{"compound": "Ba5GaSi2", "space_group": "I4/mcm", "method": "r²SCAN", "formation energy [eV per atom]": -0.42}